DFT results

RPA, on RPBE's structures predicts that a (110)-oriented LiPtZn2 surface (space group Fm-3m, cubic) (sites: 1) (remark: relaxed again to a volume 8% larger than its try's) has an E_ads(H) from the RPA of -0.15 eV. RPA, on RPBE's structures predicts that a (110)-oriented marcasite-type ruthenium dinitride surface has an E_ads(H) from the RPA of -0.85 eV, a CO adsorption energy (RPA) of -1.49 eV and a RPA relative adsorption energy E_ad(H) − E_ad(CO) of 0.64 eV. RPA, on RPBE's structures predicts that the (001) surface of Cu2Sb (space group P4/nmm) (sites: 1) has an E_ads(H) from the RPA of 0.56 eV, a CO adsorption energy (RPA) of -0.41 eV and a RPA relative adsorption energy E_ad(H) − E_ad(CO) of 0.97 eV. RPA, on RPBE's structures gives the (010) surface of VAuB (space group Cmcm) (sites: 1) an E_ads(H) from the RPA of -0.10 eV. RPA, on RPBE's structures predicts that a (001)-oriented Pd5S surface (space group I4/m, tetragonal) (sites: 1) has an E_ads(H) from the RPA of -0.22 eV. RPA, on RPBE's structures predicts that a (10-10)-oriented NiSn surface (space group P63/mmc, hexagonal) (sites: 1) has an E_ads(H) from the RPA of -0.45 eV. RPA, on RPBE's structures predicts that a (111)-oriented AuCu3-type YPd3 surface (sites: 2) has an E_ads(H) from the RPA of -0.84 eV, a CO adsorption energy (RPA) of -1.37 eV and a RPA relative adsorption energy E_ad(H) − E_ad(CO) of 0.53 eV. RPA, on RPBE's structures predicts that the (001) surface of WSi (space group P4/nmm) (sites: 1) has an E_ads(H) from the RPA of -0.47 eV. RPA, on RPBE's structures gives a (11-22)-oriented ScZr2N3 surface (space group P-3m1, trigonal) (sites: 1) an E_ads(H) from the RPA of -1.32 eV. RPA, on RPBE's structures predicts that a (100)-oriented CuAsTe surface (space group Pnma, orthorhombic) (sites: 1) has an E_ads(H) from the RPA of 0.89 eV. RPA, on RPBE's structures predicts that a (101)-oriented L10 PtCd surface (sites: 1) has an E_ads(H) from the RPA of -0.49 eV, an E_ads(S) from the RPA of -1.15 eV and a RPA adsorption energy of H relative to that of S of 0.66 eV. RPA, on RPBE's structures predicts that a (10-10)-oriented NiIrGa3 surface (space group P3m1, trigonal) (sites: 1) has an E_ads(H) from the RPA of -0.32 eV. RPA, on RPBE's structures predicts that a (001)-oriented Mo4PdAu surface (space group P2/m, monoclinic) (sites: 1) has an E_ads(H) from the RPA of -0.02 eV, a CO adsorption energy (RPA) of -0.68 eV and a RPA relative adsorption energy E_ad(H) − E_ad(CO) of 0.66 eV. RPA, on RPBE's structures gives a (0001)-oriented ZnTa4S8 surface (space group P63/mmc, hexagonal) (sites: 1) an E_ads(H) from the RPA of -0.79 eV. RPA, on RPBE's structures predicts that a (001)-oriented Ti2Pd9Sb surface (space group P4/mmm, tetragonal) has an E_ads(H) from the RPA of -0.48 eV, a CO adsorption energy (RPA) of -0.83 eV and a RPA relative adsorption energy E_ad(H) − E_ad(CO) of 0.35 eV. RPA, on RPBE's structures predicts that the (0001) surface of Ti4Al2C3 (space group P-3m1) (sites: 1) has an E_ads(H) from the RPA of 0.12 eV, an E_ads(N) from the RPA of -1.56 eV and a RPA adsorption energy of H relative to that of N of 1.68 eV. RPA, on RPBE's structures predicts that the (001) surface of NiGa4 (space group I4/mmm) (sites: 1) (remark: relaxed again to a volume 8% larger than its try's) has an E_ads(H) from the RPA of 0.14 eV. RPA, on RPBE's structures gives a (11-22)-oriented LuPtAs surface (space group P-6m2, hexagonal) (sites: 1) an E_ads(H) from the RPA of -0.36 eV. RPA, on RPBE's structures predicts that a (001)-oriented Pt2SnGe surface (space group Pmmn, orthorhombic) (sites: 2) has an E_ads(H) from the RPA of 0.17 eV. RPA, on RPBE's structures gives a (001)-oriented Ca2PdAu surface (space group Amm2, orthorhombic) (sites: 2) an E_ads(H) from the RPA of -0.29 eV, a CO adsorption energy (RPA) of -0.53 eV and a RPA relative adsorption energy E_ad(H) − E_ad(CO) of 0.25 eV. RPA, on RPBE's structures predicts that a (0001)-oriented NiPt2Si6 surface (space group P-3m1, trigonal) (sites: 2) has an E_ads(H) from the RPA of -0.33 eV, a CO adsorption energy (RPA) of 0.12 eV and a RPA relative adsorption energy E_ad(H) − E_ad(CO) of -0.45 eV. RPA, on RPBE's structures predicts that a (010)-oriented Ni4GaP surface (space group Pmc21, orthorhombic) has an E_ads(H) from the RPA of -0.41 eV, a CO adsorption energy (RPA) of -1.34 eV and a RPA relative adsorption energy E_ad(H) − E_ad(CO) of 0.93 eV. RPA, on RPBE's structures predicts that a (0001)-oriented WPt3 surface (space group P-3m1, trigonal) (sites: 1) has an E_ads(H) from the RPA of -0.48 eV, an OH adsorption energy (RPA) of 1.27 eV and a RPA relative adsorption energy E_ad(H) − E_ad(OH) of -1.75 eV. RPA, on RPBE's structures gives a (001)-oriented Fe5Zn surface (space group P4/mmm, tetragonal) (sites: 1) an E_ads(H) from the RPA of -0.19 eV, an E_ads(N) from the RPA of -0.71 eV and a RPA adsorption energy of H relative to that of N of 0.51 eV. RPA, on RPBE's structures gives a (001)-oriented NbSiP surface (space group P4/nmm, tetragonal) (sites: 1) an E_ads(H) from the RPA of -0.34 eV. RPA, on RPBE's structures gives a (001)-oriented MgPd7Si2 surface (space group I4/mmm, tetragonal) an E_ads(H) from the RPA of -0.33 eV, a CO adsorption energy (RPA) of -1.10 eV and a RPA relative adsorption energy E_ad(H) − E_ad(CO) of 0.77 eV. RPA, on RPBE's structures predicts that the (112) surface of ThCr2Si2-type SrPd2Sb2 (space group I4/mmm) (sites: 2) has an E_ads(H) from the RPA of 0.27 eV, a CO adsorption energy (RPA) of -0.51 eV and a RPA relative adsorption energy E_ad(H) − E_ad(CO) of 0.78 eV. RPA, on RPBE's structures predicts that a (0001)-oriented Co3Pd surface (space group P63/mmc, hexagonal) has an E_ads(H) from the RPA of -0.40 eV. RPA, on RPBE's structures gives the (111) surface of CaPdIn2 (space group Cmcm) (sites: 1) an E_ads(H) from the RPA of 0.02 eV. RPA, on RPBE's structures gives a (100)-oriented antiperovskite Ni3InN surface (sites: 1) an E_ads(H) from the RPA of -0.07 eV. RPA, on RPBE's structures gives a (001)-oriented NbSiSb surface (space group P4/nmm, tetragonal) (sites: 1) an E_ads(H) from the RPA of 0.24 eV, a CO adsorption energy (RPA) of -0.11 eV and a RPA relative adsorption energy E_ad(H) − E_ad(CO) of 0.35 eV. RPA, on RPBE's structures gives a (001)-oriented Pt2SnBi surface (space group Pmmn, orthorhombic) (sites: 1) an E_ads(H) from the RPA of -0.08 eV.